DFT results

4H-SiC, Ir_{Si}, Si_h site, net magnetic moment 0 μB when the charge is +1 and 1 μB when it is 0 by DD-r2SCAN -> (+/0) thermodynamic transition level above the valence band edge 1.90 eV, (+/0) thermodynamic transition level below the conduction band edge 1.60 eV
tetragonal (P42/nmc) Hf₀.₅Zr₀.₅O₂ co-doped with 12.5 at.% La and 12.5 at.% Ta (cation basis), cell and ions relaxed to zero stress, single Hf₁₂Zr₁₂La₄Ta₄O₆₄ SQS cell by r2SCAN+rVV10 (remark: the tetragonal cell is distorted, and is tetragonal only on average) -> average QTAIM atomic charge of La 2.16 e, average QTAIM atomic charge of Hf 2.74 e, average QTAIM atomic charge of Zr 2.69 e, average QTAIM atomic charge of Ta 3.00 e, average QTAIM atomic charge of O -1.34 e
amorphous SiO2 with 4.1 OH per nm², full inhibitor layer of pyrrole (bound by pyrrole + OH* → C4H4N* + H2O), 1.45 nm² cell, 2.8 molecules per nm² by HSE06-D3(BJ)//r2SCAN+rVV10 (remark: r2SCAN+rVV10 missed its lab check on layers' densities and losses; one patch of a glass that a learned potential made; the full layer is unfavourable at 200 °C and 100 Pa; the slab has a lower form; this layer may not form) -> mean ΔE_rxn per molecule 0.45 eV, reaction energy for returning the most weakly bound molecule to the layer 0.70 eV
adsorbed Mo3 cluster on the basal plane of monolayer 1T-SnS₂, lowest-energy isomer identified, without surface reaction by GGA-PBEsol (remark: the same calculation in r2SCAN+rVV10 missed its lab check; a much lower form may have been missed; rests on an intact structure that is metastable against reacting with the surface; the flat form isn't level) -> energy gain per atom on clustering of isolated adatoms (positive if clustering is favourable) -0.20 eV, formation energy per atom relative to the bulk metal 2.31 eV, average binding energy per atom of the supported cluster, free-atom reference (positive = bound) 4.81 eV
zinc blende AlAs (F4̄3m, cubic), Naᵢ by DD-RSH-CAM + a hydrogenic model with r2SCAN's band mass (remark: a lower state may be missing; this method missed its lab check) -> (+/0) thermodynamic transition level above the valence band edge 2.19 eV, (+/0) thermodynamic transition level below the conduction band edge 0.04 eV
alpha-Si3N4 (P31c), Ce on Si's site, on the 6c site with 4 N neighbours at a mean 1.74 Å, with the pure elements as reservoirs by rev-vdW-DF2 with HSE06 band edges (remark: not converged with the cell's size; not checked against measurements) -> formation energy with the Fermi level at midgap 2.85 eV, ground-state defect charge for EF − EV = Eg/2 -1 e
cubic In₂O₃, Fe_{In}, charge +2, spin 3/2, on the In site with 6 O at a mean 2.18 Å, about S6 symmetry, nucleus: In with 6 O at 2.13 to 2.23 Å, 6.35 Å from the atom with the most spin, mean of 6 alike by HSE -> e²Qq/h of ¹¹⁵In -105 MHz, η 0.65, Voronoi atomic spin population ρ 0.000 electrons
the gas-phase reaction Al(C2H5)2(hfac) → Al(CF2C(O)CHC(CF3)O)(C2H5) + CH3CH2F, hfac: hexafluoroacetylacetonate by r2SCAN-D4//PBE0-D3(BJ) (remark: not checked against measurements) -> reaction enthalpy at 298 K 120.0 kJ mol⁻¹